Formula & Space group & Case & Functional & Remark & Result \\
\hline
polar orthorhombic (Pca21) Hf0.5Zr0.5O2 with Sr on 3.12% of the cation sites and compensating vacancies on 1.56% of the O sites & - & (001) film at +2% biaxial strain, one quasi-random Zr16Hf15SrO63 cell, single domain, axis 1 the long one and 3 along the polarization as counted from fluorite & r2SCAN & not checked against measurements & piezoelectric charge constant d33,f of a clamped film, perpendicular to the film plane -6.28 pm/V \\
GaN (P63mc) with O on 2.08% of the N sites (9.2×10²⁰ cm⁻³) & - & periodic array of neutral dopants, at the undoped r2SCAN lattice, no spin-orbit coupling & LAK on r2SCAN geometries & the same calculation in HSE06 missed its lab check & Fermi level position above the VBM 3.695 eV; energy upshift ΔE of the fundamental absorption edge 1.151 eV; optical effective mass of the conduction electrons 0.428 m0; ωp (unscreened) 1.72 eV \\
low-cristobalite SiO2 (101) facet carrying trimethylsilyloxy groups at 2.4/nm² and OH at 2.4/nm² & - & C atom (in a molecule with no bond to the surface; bonded to H, O and 2 C) of intact adsorbed iPrOH, surface coverage 0.61 nm⁻² & r2SCAN ΔSCF on r2SCAN+rVV10 geometries & its lab check passed, but had no case like this; one of several forms of this termination & carbon 1s ionisation energy referred to the adsorbate-free surface's vacuum level after calibration against a single measured line 291.34 eV \\
AlMe2Cl adsorbed on bare anatase TiO2(101) & - & undissociated, 0.86 molecules/nm² & ωB97M-V//r2SCAN+rVV10 & not checked against measurements & E_ads (vs. ½ [AlMe2Cl]2) -1.43 eV \\
otherwise Cl-terminated Si(001)-(2×1) & - & reaction GeH3CH3(g) → GeH2CH3* + H* (dissociative adsorption) at the two atoms of one dimer (bare Si and bare Si), surface supercell of 2.36 nm² & HSE06-D3(BJ)//r2SCAN+rVV10 & r2SCAN+rVV10 missed its lab check on barriers & activation energy from the adsorbed state 0.28 eV; transition-state energy relative to the separated reactants -0.69 eV; reverse activation energy 2.07 eV \\
GaInO4Zn & No. 160 & Zr_Zn, ordered approximant, 1e20 defects/cc, each with charge +2, excl. free-carrier scattering, directional avg. & r2SCAN + T-matrix and Boltzmann transport & this method missed its lab check on dopants that give free carriers; the defect's scattering is probably a little low; the real, disordered material conducts heat much less well & κL (300 K, defect IFC perturbation only) 22.2 W/m-K \\
NTa & No. 187 & bound H–vacancy pair, with the vacancy on the Ta site,, hydrogen with 2 Ta and 4 N in its coordination shell & r2SCAN+rVV10 on rescaled r2SCAN geometries & not checked against measurements & binding energy Eb between the vacancy and the H interstitial (zero-point vibrations omitted, positive if binding is favourable) 1.32 eV; trapping energy of interstitial hydrogen at the vacancy (positive if trapping is favourable, including r2SCAN zero-point energy) 1.36 eV \\
OH-terminated β-Ga2O3(010) with 5.8 terminal and 5.8 bridging hydroxyls per nm² & - & Hf atom (in Cl3Hf; bonded to 3 Cl, and to 3 O of the surface) of the adsorbed product of the step O-H* + HfCl4 → O-HfCl3* + HCl, surface coverage 0.73 nm⁻² & r2SCAN ΔSCF on r2SCAN+rVV10 geometries & not checked against measurements; the product may have lower forms; less sure for a transition metal in a compound & ΔEB(Hf 4f7/2) relative to Hf bound to 4 Cl in HfCl4(g) -1.88 eV; Hf 4f7/2 initial-state shift vs. Hf bound to 4 Cl in HfCl4(g) -0.83 eV; final-state relaxation contribution to the Hf 4f7/2 chemical shift from hafnium bonded to 4 chlorine atoms in the free HfCl4 molecule -1.05 eV \\
reaction [MoO(O2)2(OH)]⁻(aq) ⇌ [MoO2(O2)2]²⁻(aq) + H⁺(aq) & - & ligand, in any protonation state: peroxide & r2SCAN-D4/SMD//B3LYP-D4 with no outer waters and a literature proton hydration energy & the same calculation in ωB97M-V/SMD missed its lab check; the method's mean absolute error on like measurements is 4.0 log units & acid dissociation exponent at 25 °C 12.4 \\
SiO2 layer on Si(110) & - & Si dangling bond (backed by three Si, a centre of the Pb family) near the interface, 0.8 Å into the Si from interface 2, total charge 0, reaction: Si• + H2 → Si-H + H & LC-ωPBE & one path at one site in one model; the released atom ends up bonded, not free; the same calculation in HSE06 missed its lab check & EIS − E(DB⁰) − E(H2, gas) 0.24 eV; saddle-point energy relative to the neutral dangling bond and H2 at infinite separation 1.51 eV; final-state energy, EFS, with the bare neutral dangling bond and H2 in the gas phase as the energy zero 1.00 eV; reaction energy for infinitely separated reactants and products 1.08 eV \\
In adatom on free-standing monolayer 2H-WSe2 & - & - & r2SCAN+rVV10 & - & stable charge state at midgap Fermi level 1 e \\
reaction RuCp2(g) + 5 H2(g) → Ru(s) + 5 C2H4(g) & - & - & CCSD(T) with measured sublimation enthalpies & - & reaction enthalpy ΔH at T = 298 K 0.34 eV \\
clean Mo(110) & - & HfCl4 adsorbed on a full inhibitor layer of pyridine (bound by pyridine → C5H4N* + ½ H2; 4.6 per nm²), supercell area of 1.54 nm² & rev-vdW-DF2//r2SCAN+rVV10 & not checked against measurements & energy change on adsorption of the intact molecule (negative if bound) -0.30 eV \\
monoclinic HfO2 & - & Fe_Hf, charge 0, spin 2, about C1 symmetry, nucleus: O with 1 Fe at 2.03 Å and 3 Hf at 2.18 to 2.30 Å, 2.03 Å from the atom with the most spin & HSE06 & the ground state is unsure & net p-electron spin within the atom's projector augmented-wave sphere -0.032 electrons \\
Al(C2H5)F2* → Al(C2H5)F* + F* on the Al-terminated RuAl(100) surface & - & - & harmonic transition-state theory on rev-vdW-DF2 & this method missed its lab check on barriers & log10 of the forward rate constant in s⁻¹ at 200 °C 2.0; log10 of the forward rate constant in s⁻¹ at 300 °C 3.9; log10 of the forward rate constant in s⁻¹ at 400 °C 5.3; log10 of the reverse rate coefficient in s⁻¹ per surface site at 300 °C, for unit coverages of the reacting species 10.3; base-10 logarithm of the reactive sticking coefficient at 300 °C 0.0 \\
polar Pca2₁ phase of HfO2 with 6.25 cat.% Y and 6.25 cat.% Ta & - & zero stress, single Hf28Y2Ta2O64 SQS, homogeneous polarization switching via the tetragonal phase & HSE06 on r2SCAN+rVV10 geometries & - & calculated bandgap (at the transition state) 5.55 eV \\
dissociative electron ionization of gaseous HNO3 to a weakly bound NO3⁺ complex plus H and 2e⁻ & - & parent molecule: nitric acid & ωB97M-V//ωB97X-D3(BJ) & - & 0 K thermochemical limit for the reaction 15.93 eV \\
rutile cell of 8 TiO2 formula units in which 1 In and 1 Sb occupy Ti sites & - & T = 0 K, single domain, strain fixed at the zero-stress geometry, most favorable configuration found, SG Cm, ideal rutile cell axes, a ≤ b & r2SCAN+rVV10 with PBEsol's Born charges and ε∞ & this method missed its lab check; the cell is polar, so this may be a frozen ferroelectric's response; undoped rutile TiO2 comes out much too soft & minimum eigenvalue of the total (electronic + ionic) dielectric tensor 55.1; middle eigenvalue of the static dielectric tensor 108; largest principal static dielectric constant 156 \\
rhombohedral BaO3Ti & - & In_Ba & r2SCAN & - & number of unpaired spins in charge state +1 0.0; number of unpaired spins in charge state 0 1; number of unpaired spins in charge state -1 0.0; m_loc(In), q = 0, PAW-sphere projection 0.45 μB \\
the Σ3 (7 7 -11)/(-5 -5 13)[1-10] asymmetric tilt grain boundary in fcc Ir & - & - & RPBE & not checked against measurements & W_sep 3.84 J m-2 \\
wurtzite GaN & P63mc & interstitial As, in the lowest form on its migration path & r2SCAN & a rival form or path lies close; not checked against measurements & relaxation volume (charge state +3, electron reservoir at the VBM) 23.2 Å^3; relaxation volume in charge state +3 with the Fermi level at the conduction band minimum 40.3 Å^3 \\
aqueous cleavage of the Si-O bond of SiF2-O in the ring SiF2O(SiH2O)3 (a cluster model of SiO2) by F⁻ & - & associative pathway, 3 additional explicit waters, etchant concentration 1 mol/L & LC-ωPBE-D3(BJ)/SMD//B3LYP-D4 & this method missed its lab check; the change with temperature is unreliable & log10 of the Eyring rate constant per bond (s⁻¹) at 80 °C and 1 M etchant 5.0 \\
hydroxylated bixbyite In2O3(111), with 3.4 bridging OH per nm² & - & reaction O-H* + Ti(OiPr)4 → O-Ti(OiPr)3* + iPrOH (first ligand exchange), 1.78 nm² cell & HSE06-D3(BJ)//r2SCAN+rVV10 & r2SCAN+rVV10 missed its lab check on barriers & activation energy from the adsorbed state 0.41 eV; transition-state energy relative to the separated reactants -2.00 eV; barrier for the back reaction of the adsorbed products 1.05 eV; max(Ej − Ei) over all states i and later states j of the reaction path, including the desorbed state 1.44 eV \\
gas-phase dissociation Al(vinyl)2⁺ → Al(vinyl) + C2H3⁺ & - & - & ωB97M-V//ωB97X-D3(BJ) & not checked against measurements & ΔE_diss(0 K) 4.44 eV \\
amorphous indium gallium zinc oxide with an atomic ratio of In:Ga:Zn = 4:2:3 & - & O atom (bonded to 1 In, 1 Ga and 2 Zn at 1.88 to 2.41 Å), quenched sample no. 2, free of defects & r2SCAN with semicore states & such values missed their lab check; a learned potential made the glass & C_Q(¹⁷O) 2.55 MHz \\
non-crystalline SiO2 with 1 mol of OH per 6 mol of Si (simulation cell Si36O75H6) & - & one H2 molecule, at the top of the barrier for crossing a ring of 11 Si and 11 O at one periodic cell's bottleneck, centred 2.32 Å from the nearest atom of the undisturbed structure, closest gas–glass contact H–O 2.25 Å & r2SCAN+rVV10 & the glass is a bond-switching model & atoms-in-molecules (AIM) net molecular charge 0.00 e; separation of the bonded atoms in the molecule 0.740 Å; largest atomic displacement u_max (glass atoms only) 0.23 Å; strain energy of the glass network 0.08 eV \\
Si0.5Ge0.5(100) with Si–OH and Ge–H on every dimer, alternating sides along the dimer row & - & C atom (in C2H4O2; bonded to 3 H and C) of reacted acetic acid (inserted into a surface Ge-Si bond), surface coverage 0.82 nm⁻² & r2SCAN+rVV10 & one random arrangement of the alloy; other products may be lower & minimum C–H bond length 1.09 Å; longest C–H bond 1.10 Å; interatomic distance between bonded C atoms 1.51 Å; perpendicular height above the outermost heavy atom of the adsorbate-free substrate 1.3 Å \\
Ni-site vacancy at the Si-terminated surface of the MnP-type NiSi(101) slab & - & as-cleaved surface cell kept, top atoms shifted to the lowest minimum found & r2SCAN & not checked against measurements; a lower path may exist; may depend on the cell's size; this form of the face wouldn't be stable in equilibrium & Vineyard attempt frequency across [010] 150 THz; modulus of the imaginary normal-mode frequency at the saddle-point configuration, across [010] 2.9 THz \\
the gas-phase reaction Ru(EtCp)(dmpd) + NH3 → Ru(dmpd)(NH2) + EtCpH & - & dmpd: 2,4-dimethylpentadienyl & ωB97M-V//PBE0-D3(BJ) & not checked against measurements & 298 K reaction enthalpy 250.4 kJ/mol; Gibbs free energy of reaction at 298 K and 1 bar 234 kJ/mol; Gibbs free energy of reaction at 500 K and 1 bar 223 kJ/mol; Gibbs free energy of reaction at 700 K and 1 bar 212 kJ/mol \\
the gas-phase dissociation GeF(NH2)3 → Ge(NH2)3 + F & - & - & PBE0-D3(BJ)//ωB97X-D3(BJ) & not checked against measurements & dissociation energy at 0 K 5.43 eV \\
single gas-phase pair of neutral F and S atoms & - & lowest electronic state found, relative to the separated-atom limit & scalar-relativistic Hartree-Fock & not checked against measurements & two-body interaction energy at 1.4 Å separation -0.851 eV \\
gaseous GeCl2(PMe3)⁻ & - & doublet, anion of: dichloro(trimethylphosphine)germanium & ωB97X-D3(BJ) & - & Hirshfeld charge q(Ge) -0.10 e; lowest Cl Hirshfeld atomic charge -0.53 e; max. Hirshfeld charge on one Cl atom -0.45 e; Hirshfeld charge on the trimethylphosphine ligand 0.08 e; Hirshfeld spin density on Ge 0.76; min. Hirshfeld spin on one Cl atom 0.03 \\